Simulation summary

| Crystal | Symmetry | Functional | Largest lasting moment of a d shell in the paramagnet [μB] | Largest instantaneous moment of a d shell [μB] | Mass enhancement of the quasiparticles |
|---|---|---|---|---|---|
| orthorhombic PtFe$_{2}$CrZr$_{8}$ | C222 | PBEsol+DMFT | 0.790 | 2.172 | 1.221 |